1. β-Si<sub>3</sub>N<sub>4</sub>(0001) functionalized with NH<sub>2</sub> at 6.0/nm² and NH at 6.0/nm², band of the symmetric N-C stretch of CH3 bonded to N (2 modes per cell) at the reacting site after the step N-H* + HfCp(NMe2)3 → N-Hf(C5H5)(NMe2)2* + HNMe2, lateral cell size 1.5 nm²: rev-vdW-DF2 (remark: the product may have lower forms) average length of the bonds undergoing the stretching vibration 1.457 angstrom
2. α-cristobalite SiO<sub>2</sub>(101) with a single-silanol density of 4.9 nm⁻², band of the O-H stretch of weakly hydrogen-bonded OH bonded to Si (the lower in wavenumber of 2 such; one mode per cell) at the reacting site before the step O-H* + Hf(MeCp)2Me(OMe) → O-Hf(MeCp)2(OMe)* + CH4, lateral cell size 1.6 nm²: r2SCAN+rVV10 average length of the bonds undergoing the stretching vibration 0.968 angstrom, Cartesian interatomic force constant along the bond 47.1 eV/Å², d<sub>HB</sub>(H···O) 2.30 angstrom
3. hydroxylated monoclinic HfO2(-111), with 2.3 terminal OH and 2.3 bridging OH per nm², band of the Hf-O stretch of OH bonded to two Hf (mixed with the antisymmetric W-F stretch of F bonded to Hf and W; antisymmetric Hf-O stretch of O bonded to three Hf and W; the lower in wavenumber of 2 such; one mode per cell) at the reacting site after the step O-H* + WF6 → O-WF5* + HF, 1.3 nm² cell: r2SCAN+rVV10 (remark: other bonds also changed, which the equation doesn't show; the product may have lower forms) average length of the bonds undergoing the stretching vibration 2.151 angstrom, Cartesian interatomic force constant along the bond 5.0 eV/Å²
4. H-terminated Si(100)-(2×1) (one H per dimer atom), band of the C-C stretch of CH3 bonded to C (mixed with the rock of CH3 bonded to C; the 2nd highest in wavenumber of 3 such; one mode per cell) at the reacting site after the step Si-H* + Mo(NtBu)2(NMe2)2 → Si-Mo(NtBu)2(NMe2)* + HNMe2, lateral cell size 1.2 nm²: r2SCAN+rVV10 (remark: the product may have lower forms) average length of the bonds undergoing the stretching vibration 1.533 angstrom, Cartesian interatomic force constant along the bond 15.8 eV/Å², contribution of the assigned motion to the band 48 %
5. OH-terminated α-Al<sub>2</sub>O<sub>3</sub>(0001) with 15.3 bridging OH nm⁻², band of the antisymmetric Mo-O stretch of O bonded to two Al and Mo (mixed with the skeletal bend at Al bonded to six O; 2 modes per cell) at the reacting site after the step O-H* + (O)2MoF4* → (O)3MoF3* + HF (earlier: MoF6 binds at O-H and loses F as HF, then the grafted group loses F as HF to another O-H), lateral cell size 1.4 nm²: rev-vdW-DF2 (remark: the product may have lower forms) average length of the bonds undergoing the stretching vibration 1.846 angstrom
6. bare Ru(0001) surface, band of the symmetric C-H stretch of CH3 bonded to three Ru (one mode per cell) at the reacting site after the step OMe* → O* + CH3* (earlier: OMe is adsorbed alone), lateral cell size 1.0 nm²: r2SCAN+rVV10 (remark: the product may have lower forms) average length of the bonds undergoing the stretching vibration 1.116 angstrom, Cartesian interatomic force constant along the bond 24.8 eV/Å²